Computed values

Task: estimate the r2SCAN molecular dynamics result for the recoil ejection of Al2Cl5 from the surface of hydroxylated α-Al2O3(0001), with 15.3 bridging OH per nm², then modified (OH replaced by Cl: 15.3 per nm²) (kick along the outward normal to the group Al2Cl5 as a whole, which has 2 Al-Cl bonds to the surface and whose Al lies 1.71 Å below the highest atom, 1.37 nm² cell at 0 K, one trajectory after a recoil of 3.395 eV, the departing fragment being the kicked atoms with any ligands that hung on them, less any that have broken away).
Answer: magnetic moment within the departing fragment's atomic spheres at 764.02 fs 0.00 Bohr magnetons

Task: estimate the r2SCAN molecular dynamics result for the recoil ejection of Cu from the surface of initially bare Cu(100), then modified (added Cl: 7.9 per nm²) (kick along the outward normal to the Cu atom, which has 8 Cu-Cu and 2 Cu-Cl bonds to the surface and lies 1.66 Å below the highest atom, 1.01 nm² cell at 0 K, one trajectory after a recoil of 6.237 eV, the departing fragment being the kicked atoms with any ligands that hung on them, less any that have broken away).
Answer: magnetic moment within the departing fragment's atomic spheres at 107.72 fs 0.00 Bohr magnetons, magnetic moment within the departing fragment's atomic spheres at 136.91 fs 0.00 Bohr magnetons, magnetic moment within the departing fragment's atomic spheres at 163.32 fs 0.00 Bohr magnetons and magnetic moment within the departing fragment's atomic spheres at 189.18 fs 0.00 Bohr magnetons